Calculated properties

## Lu4Ni2PbGe4 (space group C2/m)
DFT (r2SCAN) results
magnetic moment per atom: 0.00 Bohr magnetons per atom

## MoIrSi (space group Pnma)
DFT (r2SCAN) results
magnetic moment per atom: 0.00 Bohr magnetons per atom